GFN1-xTB (tight binding) run on Pb₄SSe₂Te (space group R3m), ordered, space group R3m, 30% unlike pairs finished: relative energy vs. the R3m ordering with 20% heteroatomic pairs = 0.618 meV atom⁻¹